Simulation summary

Calculations on a freestanding (211)-oriented antipolar Pbca ZrO$_{2}$ thin film with a thickness of 5 cation layers (indices for (a, b, c) = (10.1, 5.3, 5.1) Å, 4 H$_{2}$O(ads) per 91 Å² on each side) with one-shot HSE06 on r2SCAN+rVV10 orbitals and geometries (remark: the same calculation in r2SCAN+rVV10 missed its lab check) yield a surface formation energy (mean of both faces, relative to the crystal and free H2O at 0 K) of 0.3 J/m2 and an E$_{ads}$ per H$_{2}$O on the clean slab (negative if exothermic) of -1.136 eV.
Calculations on rearranged OH-terminated amorphous InGaZnO$_{4}$ with 0.9 OH/nm² replaced by F (1.16 nm² surface cell) with r2SCAN+rVV10 (remark: one patch of a glass that a learned potential made) yield a number of back bonds broken in the simulation cell of 0.0.